Calculated properties

## Al<sub>2</sub>InN<sub>3</sub> (#156), +2.25% biaxial strain in the (10-10) plane
PET-OMat-S (machine-learned potential) results
volume: 13 Å³/atom

## F<sub>8</sub>SiSr<sub>2</sub> (#12), +1% uniaxial strain along [001]
r2SCAN results
energy relative to the unstrained cell: 0.501 meV/atom
uniaxial stress, positive in tension: 1.128 GPa

## AsLiSr (#187)
RPA@r2SCAN results
formation energy: -1.1 eV/atom

## As<sub>2</sub>GeRb<sub>2</sub> (#72)
PET-MAD-S 1.6 (machine-learned potential) results
shear modulus (Hill average): 10.37 GPa
Young's modulus (Hill average): 26.63 GPa
Poisson's ratio (Hill average): 0.284
longitudinal speed of sound in a polycrystal: 2.986 km/s
transverse speed of sound in a polycrystal: 1.639 km/s
elastic Debye temperature: 168.1 K